Simulation summary

Y8GeSe4S3 (R-3m) / r2SCAN / G: 51.1 GPa / Young's modulus: 128 GPa / negative ratio of transverse to axial strain: 0.25 / mass density: 5.37 g/cm3 / K: 84.6 GPa / universal elastic anisotropy index: 1.1
MgCuAu6 (P4/mmm) / r2SCAN / G: 23.0 GPa / Young's modulus: 65.4 GPa / negative ratio of transverse to axial strain: 0.42 / mass density: 15.8 g/cm3 / K: 141 GPa / universal elastic anisotropy index: 0.68
Pt5AuP (P4/mmm) / r2SCAN / G: 51.4 GPa / Young's modulus: 144 GPa / negative ratio of transverse to axial strain: 0.40 / mass density: 18.3 g/cm3 / K: 230 GPa / universal elastic anisotropy index: 2.2
CsGdS2 (P63/mmc) / r²SCAN+rVV10 / G: 26.9 GPa / Young's modulus: 67.6 GPa / negative ratio of transverse to axial strain: 0.25 / mass density: 5.03 g/cm3 / K: 45.9 GPa / universal elastic anisotropy index: 0.03